Calculated properties

With DFT-r2SCAN, we obtain for Ba<sub>3</sub>Sn<sub>2</sub>N<sub>2</sub> [P2<sub>1</sub>/m, #11] a Drude plasma frequency calculated with r2SCAN of 2.02 eV, an electrical resistivity of a square nanowire 8 nm wide at 300 K (r2SCAN) of 27.8 μΩ·cm, a ρ<sub>ph</sub>(77 K) from Ziman's formula with r2SCAN of 9.58 μΩ·cm, a r2SCAN Drude scattering time τ at 300 K of 21.3 fs, a phonon-limited (1/ρ)(dρ/dT) at T = 300 K from r2SCAN of 0.377 % per K and a resistivity anisotropy ρ<sub>max</sub>/ρ<sub>min</sub> of 46.69.

Calculations on CsCl-type NdMg with DFT-r2SCAN yield a Drude plasma frequency calculated with r2SCAN of 3.44 eV, an electrical resistivity of a square nanowire 8 nm wide at 300 K (r2SCAN) of 70.5 μΩ·cm, a ρ<sub>ph</sub>(77 K) from Ziman's formula with r2SCAN of 12.13 μΩ·cm, a r2SCAN Drude scattering time τ at 300 K of 6.8 fs, a phonon-limited (1/ρ)(dρ/dT) at T = 300 K from r2SCAN of 0.348 % per K and a ratio of the largest to the smallest principal resistivity calculated with r2SCAN of 1.00.